DFT results

## AsCLu$_{3}$ [Cmcm, No. 63]
GGA-PBEsol results
ΔH$_{f}$: -0.82 eV/atom

## CCrNNb [P4/mmm, No. 123]
r²SCAN results
computed electronic band gap: 0.00 eV

## BPd$_{2}$Rh$_{4}$Sc$_{2}$ [I4/mmm, No. 139]
GGA-PBEsol results
B$_{0}$: 204 GPa

## CsGe$_{2}$H$_{6}$K [Pm, No. 6]
vdW-DF3-opt2 results
ΔH$_{f}$: -0.19 eV/atom

## Al5Sb3As2 [C2]
HSE results
ΔH$_{f}$: -0.41 eV/atom

## FH$_{11}$Y$_{4}$ [Cm, No. 8]
r²SCAN results
ρ$_{calc}$: 4.080 g/cm³
average nearest-neighbor distance: 2.128 Å
lattice constant a: 14.87 Å
b-axis lattice constant: 3.663 Å
lattice parameter c: 6.379 Å
conventional unit cell angle β: 115.3 °

## NbPt$_{3}$ [P2$_{1}$/m, No. 11], -3.6% biaxial strain in the (010) plane
PBEsol+DMFT results
largest long-lived d-shell local moment in the paramagnetic state: 0.069 μB
highest instantaneous on-site magnetic moment of the d electrons: 1.705 μB
quasiparticle mass enhancement: 1.045

## Cs$_{2}$GeSnSrTe$_{4}$ [Cm, No. 8]
SevenNet-0 (machine-learned potential) results
V/N: 42.4 A^3/atom

## Hf2Mn3Fe [R-3m], +2.25% biaxial strain in the (10-10) plane
GGA-PBEsol results
V/N: 13.9 A^3/atom

## InAuSb [F-43m], on the lattice of InNiSb
SevenNet-0 (machine-learned potential) results
elastic stiffness c11: 182.5 GPa
elastic stiffness c12: 164.6 GPa
elastic stiffness c44: -7.68 GPa

## Ti3MoCu3 [R3m], at 4.5 GPa
MACE-MPA-0 (machine-learned potential) results
V/N: 14.3 A^3/atom

## AsNi$_{5}$V [P4/mmm, No. 123]
r²SCAN results
N(E) within ~0.2 eV of E$_{F}$: 0.781 states/eV per atom
spin polarization ratio near the Fermi energy: 47.44 %
largest local magnetic moment (spin contribution): 1.053 μB